First-principles data

| crystal | symmetry | method | E(⁴T_2) of Cr³⁺ [eV] | Cr(III) ⁴T1(F) vertical excitation energy [eV] |
|---|---|---|---|---|
| rhombohedral Ga₂(SeO₄)₃ (gallium(III) selenate) | R-3 | NEVPT2 | 1.92 | 2.92 |